DFT results

Q: What does DFT-r2SCAN give for nitrogen at an interstitial site paired with an yttrium vacancy in Al3Y (P63/mmc) (in a hole beside the vacant site) (remark: not checked against measurements)?
A: The formation energy relative to that of another arrangement of the same pair is -0.25 eV, the formation energy above that of the most favorable N site, at the Al-rich extreme where the formation energy of a native defect falls to zero is 0.23 eV, the formation energy above that of the most favorable N site, at the Y-rich extreme where the formation energy of a native defect falls to zero is 3.77 eV and the defect formation energy relative to the lowest-energy N site, with chemical potentials halfway between their extremes is 2.00 eV.